DFT results

bare Co(0001), ordered monolayer of the carboxylic acid C12H22O2 (R-COOH → RCOO* + ½ H2, R = undec-10-enyl), 3.81 molecules per nm², 1 per cell by BEEF-vdW on rev-vdW-DF2 geometries (remark: not checked against measurements) => reaction energy per molecule relative to the uncoated surface and gas-phase molecules (negative = favorable) -1.52 eV, Φ_bare 5.14 eV
bare Rh(111) surface, ordered monolayer of the alkyne C10H18 (R-C≡CH → RCC* + ½ H2, R = octyl), surface density 4.6 molecules per nm², 2 in each cell by r2SCAN+rVV10 on rev-vdW-DF2 geometries (remark: not checked against measurements) => reaction energy per molecule relative to the uncoated surface and gas-phase molecules (negative = favorable) -2.84 eV, Φ_bare 5.25 eV
unpassivated (101̄0) face of wurtzite ZnO, ordered monolayer of the phosphonic acid C12H11O3P (R-PO(OH)2 → RPO3H* + H*, R = biphenyl-4-yl, H* on a surface anion), surface density 2.39 molecules per nm², 2 in each cell by r2SCAN+rVV10 on rev-vdW-DF2 geometries (remark: not checked against measurements; protons moved, so the layer isn't quite the equation's product) => reaction energy per molecule relative to the uncoated surface and gas-phase molecules (negative = favorable) -4.09 eV
bare Pt(111), ordered monolayer of the phosphonic acid C12H27O3P (R-PO(OH)2 → RPO3* + H2, R = dodecyl), 3.75 molecules per nm², 1 per cell by r2SCAN+rVV10 on rev-vdW-DF2 geometries (remark: not checked against measurements) => reaction energy per molecule relative to the uncoated surface and gas-phase molecules (negative = favorable) -0.93 eV, Φ_bare 5.84 eV
pristine (110) surface of rutile SnO₂, ordered monolayer of the carboxylic acid C13H10O2 (R-COOH → RCOO* + H*, R = biphenyl-4-yl, H* on a surface anion), surface density 4.66 molecules per nm², 2 in each cell by BEEF-vdW on rev-vdW-DF2 geometries (remark: not checked against measurements; sensitive to the slab's thickness; not every molecule is bonded to the surface; protons moved, so the layer isn't quite the equation's product) => reaction energy per molecule relative to the uncoated surface and gas-phase molecules (negative = favorable) -2.09 eV
H-passivated diamond(111) surface, with every outermost C atom capped by one H, ordered monolayer of the alkyne C10H18 (C-H* + R-C≡CH → C-CH=CHR*, R = octyl), surface density 4.56 molecules per nm², 1 in each cell by r2SCAN+rVV10 on rev-vdW-DF2 geometries (remark: not checked against measurements) => reaction energy per molecule relative to the uncoated surface and gas-phase molecules (negative = favorable) -1.92 eV
bare MgO(100) surface, ordered monolayer of the amine C12H27N (R-NH2 → RNH2*, R = dodecyl), surface density 3.25 molecules per nm², 2 in each cell by optB88-vdW on rev-vdW-DF2 geometries (remark: not checked against measurements) => reaction energy per molecule relative to the uncoated surface and gas-phase molecules (negative = favorable) -2.00 eV
Ge(111), with one H on each top Ge atom, ordered monolayer of the alkene C14H28 (Ge-H* + R-CH=CH2 → Ge-CH2CH2R*, R = dodecyl), 4.81 molecules per nm², 2 per cell by r2SCAN+rVV10 on rev-vdW-DF2 geometries (remark: not checked against measurements) => reaction energy per molecule relative to the uncoated surface and gas-phase molecules (negative = favorable) -2.44 eV
bare Pd(111) surface, ordered monolayer of the phosphonic acid C6H7O3P (R-PO(OH)2 → RPO3H* + ½ H2, R = phenyl), surface density 5.09 molecules per nm², 2 in each cell by optB88-vdW on rev-vdW-DF2 geometries (remark: not checked against measurements; r2SCAN+rVV10's magnetism here may be an artefact; without spin, though the layer may be magnetic) => reaction energy per molecule relative to the uncoated surface and gas-phase molecules (negative = favorable) -1.47 eV
bare θ-TaN(0001), ending in Ta, ordered monolayer of the thiol C18H38S (R-SH → RS* + ½ H2, R = octadecyl), 3.84 molecules per nm², 2 per cell by BEEF-vdW on rev-vdW-DF2 geometries (remark: not checked against measurements; the uncoated surface has a lower, rebuilt form) => reaction energy per molecule relative to the uncoated surface and gas-phase molecules (negative = favorable) -3.63 eV
bare Ir(111) surface, ordered monolayer of the phosphonic acid C12H24F3O3P (R-PO(OH)2 → RPO3H* + ½ H2, R = 12,12,12-trifluorododecyl), surface density 4.49 molecules per nm², 2 in each cell by optB88-vdW on rev-vdW-DF2 geometries (remark: not checked against measurements; a thicker slab probably binds a little more strongly) => reaction energy per molecule relative to the uncoated surface and gas-phase molecules (negative = favorable) -2.77 eV
bare β-Ga2O3(010), ordered monolayer of the sulfonic acid C6H6O3S (R-SO3H → RSO3* + H*, R = phenyl, H* on a surface anion), 4.37 molecules per nm², 3 per cell by r2SCAN+rVV10 on rev-vdW-DF2 geometries (remark: not checked against measurements; the uncoated surface has a lower, rebuilt form) => reaction energy per molecule relative to the uncoated surface and gas-phase molecules (negative = favorable) -3.16 eV
bare Cu(110) surface, ordered monolayer of the carboxylic acid C9H18O2 (R-COOH → RCOO* + ½ H2, R = octyl), surface density 5.58 molecules per nm², 1 in each cell by BEEF-vdW on rev-vdW-DF2 geometries (remark: not checked against measurements; a thicker slab binds a little more weakly) => reaction energy per molecule relative to the uncoated surface and gas-phase molecules (negative = favorable) -1.19 eV
bare tetragonal SrTiO3(001), SrO-ended, ordered monolayer of the phosphonic acid C8H19O3P (R-PO(OH)2 → RPO3H* + H*, R = octyl, H* on a surface anion), surface density 2.2 molecules per nm², 2 in each cell by BEEF-vdW on rev-vdW-DF2 geometries (remark: not checked against measurements; protons moved, so the layer isn't quite the equation's product; includes a rearrangement of the surface) => reaction energy per molecule relative to the uncoated surface and gas-phase molecules (negative = favorable) -3.58 eV
bare rutile GeO2(110), ordered monolayer of the sulfonic acid C6H6O3S (R-SO3H → RSO3* + H*, R = phenyl, H* on a surface anion), 2.8 molecules per nm², 1 per cell by r2SCAN+rVV10 on rev-vdW-DF2 geometries (remark: not checked against measurements; sensitive to the slab's thickness) => reaction energy per molecule relative to the uncoated surface and gas-phase molecules (negative = favorable) -3.00 eV
bare Mo(110) surface, ordered monolayer of the sulfonic acid C10H5F17O3S (R-SO3H → RSO3* + ½ H2, R = 1H,1H,2H,2H-perfluorodecyl), surface density 2.86 molecules per nm², 1 in each cell by BEEF-vdW on rev-vdW-DF2 geometries (remark: not checked against measurements) => reaction energy per molecule relative to the uncoated surface and gas-phase molecules (negative = favorable) -2.97 eV, Φ_bare 4.79 eV
bare Ag(111) surface, ordered monolayer of the phosphonic acid C11H25O4P (R-PO(OH)2 → RPO3H* + ½ H2, R = 11-hydroxyundecyl), surface density 4.63 molecules per nm², 1 in each cell by rev-vdW-DF2 (remark: not checked against measurements) => reaction energy per molecule relative to the uncoated surface and gas-phase molecules (negative = favorable) -1.98 eV, reaction energy per unit area relative to the uncoated surface and gas-phase molecules (negative = favorable) -9.2 eV/nm², Φ_bare 4.77 eV
clean tetragonal W₂N(001) with the β-Mo₂N structure, ordered monolayer of the thiol C18H38S (R-SH → RS* + ½ H2, R = octadecyl), surface density 5.46 molecules per nm², 1 in each cell by BEEF-vdW on rev-vdW-DF2 geometries (remark: not checked against measurements; the uncoated surface has a lower, rebuilt form) => reaction energy per molecule relative to the uncoated surface and gas-phase molecules (negative = favorable) -2.88 eV
bare Ru(0001) surface, ordered monolayer of the alkyne C12H5F17 (R-C≡CH → RCC* + ½ H2, R = 1H,1H,2H,2H-perfluorodecyl), surface density 2.27 molecules per nm², 1 in each cell by r2SCAN+rVV10 on rev-vdW-DF2 geometries (remark: not checked against measurements) => reaction energy per molecule relative to the uncoated surface and gas-phase molecules (negative = favorable) -3.56 eV, Φ_bare 5.16 eV
bare Al(111) surface, ordered monolayer of the alkyne C8H6 (R-C≡CH → RCC* + ½ H2, R = phenyl), surface density 4.84 molecules per nm², 2 in each cell by r2SCAN+rVV10 on rev-vdW-DF2 geometries (remark: not checked against measurements; a thicker slab binds a little more weakly) => reaction energy per molecule relative to the uncoated surface and gas-phase molecules (negative = favorable) -0.91 eV
bare AlN(101̄0) surface, ordered monolayer of the phosphonic acid C6H7O3P (R-PO(OH)2 → RPO3H* + H*, R = phenyl, H* on a surface anion), surface density 3.24 molecules per nm², 1 in each cell by r2SCAN+rVV10 on rev-vdW-DF2 geometries (remark: not checked against measurements; protons moved, so the layer isn't quite the equation's product) => reaction energy per molecule relative to the uncoated surface and gas-phase molecules (negative = favorable) -7.22 eV
bare RuO2(110), ordered monolayer of the sulfonic acid C6H6O3S (R-SO3H → RSO3* + H*, R = phenyl, H* on a surface anion), 2.55 molecules per nm², 1 per cell by BEEF-vdW on rev-vdW-DF2 geometries (remark: not checked against measurements; r2SCAN+rVV10's magnetism here may be an artefact; without spin, though the layer may be magnetic) => reaction energy per molecule relative to the uncoated surface and gas-phase molecules (negative = favorable) -2.84 eV
bare GaN(101̄0) surface, ordered monolayer of the thiol C2H6S (R-SH → RS* + H*, R = ethyl, H* on a surface anion), surface density 4.06 molecules per nm², 2 in each cell by r2SCAN+rVV10 on rev-vdW-DF2 geometries (remark: not checked against measurements) => reaction energy per molecule relative to the uncoated surface and gas-phase molecules (negative = favorable) -3.01 eV
bare NiAl(110) surface, ordered monolayer of C6H6O (R-OH → RO* + ½ H2, R = phenyl), surface density 4.33 molecules per nm², 2 in each cell by r2SCAN+rVV10 on rev-vdW-DF2 geometries (remark: not checked against measurements) => reaction energy per molecule relative to the uncoated surface and gas-phase molecules (negative = favorable) -1.15 eV, Φ_bare 4.86 eV
bare Ta(110), ordered monolayer of the thiol C6HF5S (R-SH → RS* + ½ H2, R = pentafluorophenyl), 3.26 molecules per nm², 2 per cell by optB88-vdW on rev-vdW-DF2 geometries (remark: not checked against measurements; a ring has leant over, and binds through its carbons) => reaction energy per molecule relative to the uncoated surface and gas-phase molecules (negative = favorable) -3.28 eV
bare Au(111) surface, ordered monolayer of the sulfonic acid C12H26O3S (R-SO3H → RSO3* + ½ H2, R = dodecyl), surface density 4.58 molecules per nm², 1 in each cell by rev-vdW-DF2 (remark: not checked against measurements; without the herringbone reconstruction) => reaction energy per molecule relative to the uncoated surface and gas-phase molecules (negative = favorable) -1.07 eV, reaction energy per unit area relative to the uncoated surface and gas-phase molecules (negative = favorable) -4.9 eV/nm², Φ_bare 5.44 eV
bare W(110), ordered monolayer of the phosphonic acid C18H39O3P (R-PO(OH)2 → RPO3H* + ½ H2, R = octadecyl), 4.04 molecules per nm², 2 per cell by optB88-vdW on rev-vdW-DF2 geometries (remark: not checked against measurements) => reaction energy per molecule relative to the uncoated surface and gas-phase molecules (negative = favorable) -4.88 eV
bare WC(0001), ending in W, ordered monolayer of the carboxylic acid C5H10O2 (R-COOH → RCOO* + ½ H2, R = butyl), surface density 3.9 molecules per nm², 2 in each cell by optB88-vdW on rev-vdW-DF2 geometries (remark: not checked against measurements; a carboxylate has bent over, and binds through its carbon too) => reaction energy per molecule relative to the uncoated surface and gas-phase molecules (negative = favorable) -2.45 eV
bare TiN(100), ordered monolayer of the phosphonic acid C18H39O3P (R-PO(OH)2 → RPO3H* + ½ H2, R = octadecyl), 3.2 molecules per nm², 2 per cell by optB88-vdW on rev-vdW-DF2 geometries (remark: not checked against measurements) => reaction energy per molecule relative to the uncoated surface and gas-phase molecules (negative = favorable) -5.24 eV
bare rutile TiO2(110), ordered monolayer of the carboxylic acid C3H6O2 (R-COOH → RCOO* + H*, R = ethyl, H* on a surface anion), 5.23 molecules per nm², 2 per cell by BEEF-vdW on rev-vdW-DF2 geometries (remark: not checked against measurements; sensitive to the slab's thickness; not every molecule is bonded to the surface; protons moved, so the layer isn't quite the equation's product) => reaction energy per molecule relative to the uncoated surface and gas-phase molecules (negative = favorable) -1.10 eV